Computed values

| Compound | Case | Method | Remark | A_iso(¹⁷⁷Hf) [MHz] | Dipolar ¹⁷⁷Hf hyperfine coupling constant T (A∥ = a_iso + 2T) [MHz] |
|---|---|---|---|---|---|
| baddeleyite-type HfO2 | indium-fluorine pair (In_Hf–F_O), charge +1, spin 1/2, on the O site with 3 Hf at a mean 2.08 Å, about C1 symmetry, nucleus: Hf with 7 O at 2.04 to 2.26 Å, 2.26 Å from the atom with the most spin | PBEsol on HSE06 geometries | the isotropic part lacks core polarization | -10.4 | -0.33 |